{"compound": "TiNiGeSi", "space_group": "Pmn2_1", "system": "(100) slab, 3.9 Å film", "method": "DFT-PBE", "surface formation energy [J m⁻²]": 1.21}
{"compound": "TiS2", "space_group": "Pca2_1", "system": "(100) slab, 12.2 Å film", "method": "DFT-PBE", "surface formation energy [J m⁻²]": 0.65}
{"compound": "karrooite (MgTi2O5)", "space_group": "Cmcm", "system": "(001) surface, 15.2 Å film", "method": "WC", "valence band maximum below the vacuum level [eV]": 6.17}
{"compound": "ordered PbS0.8Se0.2", "space_group": "R-3m", "method": "DFT-PBEsol", "formation energy per atom [eV/atom]": -0.56}
{"compound": "CaCN2", "space_group": "R-3m", "method": "DFT-r2SCAN", "calculated largest energy gap near the Fermi level [eV]": 3.989, "calculated E_LUMO − E_HOMO [eV]": 3.989}
{"compound": "TaAl3", "system": "(100)-oriented slab, about 8 Å thick", "method": "PW91", "D(E) averaged from about 0.2 eV below to about 0.2 eV above E_F [states/eV per atom]": 0.528}
{"compound": "MgO", "system": "point defect H_i⁰, 32-atom cell", "method": "DFT-PBEsol", "M_tot per cell [Bohr magnetons]": 1, "largest single-site spin moment (m_max) [Bohr magnetons]": 0.404}
{"compound": "ordered Al0.25Ga0.75H3", "space_group": "R-3m", "method": "DFT-r2SCAN", "formation energy per atom [eV/atom]": 0.16}
{"compound": "FeCo2Ni3", "space_group": "C2/m", "system": "(100) surface, 8.0 Å film", "method": "DFT-PBEsol", "nearest-neighbor distance averaged over all atoms [angstrom]": 2.411, "extent of the slab's atomic coordinates along the surface normal [angstrom]": 6.078, "shortest nearest-neighbor distance [angstrom]": 2.400}
{"compound": "PtNiGeSi", "space_group": "Pm", "system": "point defect Ga_Pt (next to 2 Ge, 2 Ni, 2 Pt and 4 Si), 1 in 8", "method": "DFT-r2SCAN", "D(E) averaged from about 0.4 eV below to about 0.4 eV above E_F [states/eV per atom]": 0.351}
{"compound": "CuPt-ordered In0.5Ga0.5As", "space_group": "R3m", "system": "(11-20) slab, 8.3 Å film", "method": "RPBE", "electron affinity (EA) [eV]": 3.54}
{"compound": "SrPbHfTiO6", "space_group": "Pmm2", "method": "DFT-PBEsol", "formation energy per atom [eV/atom]": -2.95}